{"formula": "Ba₂MnScTe₅", "sg": "Cmc2₁", "case": "at T = 300 K", "xc": "r2SCAN+rVV10", "median mean free path of heat-carrying phonons [nm]": 15, "median group velocity vg of the heat carriers [km s⁻¹]": 1.2, "median relaxation time of heat-carrying phonons [ps]": 11}
{"formula": "LaOI (lanthanum oxyiodide)", "sg": "P4/nmm", "xc": "r2SCAN+rVV10", "ΔHf [eV/atom]": -3.10}
{"formula": "Mn-cordierite (Mn₂Al₄Si₅O₁₈)", "xc": "r2SCAN+U", "remark": "without LO-TO splitting", "ω_max(Γ) [1/cm]": 1182}
{"formula": "Zn₂GeTe₄", "sg": "I4̄2m", "case": "at T = 300 K", "xc": "r2SCAN+rVV10", "wavenumber below which vibrational modes carry 50% of the heat current [1/cm]": 30, "wavenumber below which vibrational modes carry 90% of the heat current [1/cm]": 63}
{"formula": "double perovskite LiLa₂TaO₆", "xc": "r²SCAN", "closest Ta–O contact distance [Å]": 1.98, "closest Li–O contact distance [Å]": 2.15, "closest La–O contact distance [Å]": 2.39}
{"formula": "CaH₄P₂O₈ (calcium dihydrogen phosphate)", "sg": "P1̄", "case": "holes", "xc": "HSE06 + SOC", "remark": "The holes are so heavy that they may hop rather than move in bands, which the calculation assumes", "maximum PF/τ at room temperature [×10¹⁰ W/(m K² s)]": 8.8, "maximum PF/τ at 600 K [×10¹⁰ W/(m K² s)]": 9.5, "maximum PF/τ at 900 K [×10¹⁰ W/(m K² s)]": 8.9}
{"formula": "InTe (indium monotelluride)", "sg": "P6̄m2", "xc": "r2SCAN and r2SCAN+rVV10", "high-frequency dielectric constant ε∞": 8.55, "phonon contribution to the static permittivity": 2.17, "n": 2.92, "birefringence": 0.110, "R (below Eg)": 0.240, "electronic polarizability αe [Å³ per formula unit]": 12.2}
{"formula": "Ba₃Mg₂Cu₂P₄", "sg": "P3̄m1", "case": "at T = 300 K", "xc": "r²SCAN", "lattice component of thermal conductivity (κl) [W/m-K]": 2.6, "isotopically pure κph [W/m-K]": 2.7, "lattice thermal conductivity κL for 100 nm grains [W/m-K]": 2.0, "lattice thermal diffusivity [mm²/s]": 1.6, "isochoric heat capacity per unit volume [MJ/(m³ K)]": 1.60, "heat-capacity-weighted mean anharmonic linewidth relative to frequency (%)": 2.5}
{"formula": "MnCrAsO₆", "sg": "P4₂nm", "case": "at T = 600 K", "xc": "r2SCAN+U", "wavenumber below which vibrational modes carry 50% of the heat current [1/cm]": 123, "wavenumber below which vibrational modes carry 90% of the heat current [1/cm]": 285}
{"formula": "SnTaO₃", "sg": "C2", "xc": "r²SCAN", "avg. on-site spring constant k of Sn [N/m]": 97, "avg. on-site spring constant k of Ta [N/m]": 518, "avg. on-site spring constant k of O [N/m]": 231}
{"formula": "Na₂ZnSiO₄ (sodium zinc orthosilicate)", "sg": "Pna2₁", "xc": "r²SCAN", "avg. on-site spring constant k of Na [N/m]": 66, "avg. on-site spring constant k of Zn [N/m]": 194, "avg. on-site spring constant k of Si [N/m]": 722, "avg. on-site spring constant k of O [N/m]": 279}
{"formula": "K3YSi2O7", "sg": "P63/mmc", "xc": "HSE06", "high-frequency dielectric constant ε∞": 2.54, "n": 1.59, "birefringence": 0.011, "R (below Eg)": 0.052, "electronic polarizability αe [Å³ per formula unit]": 16.5}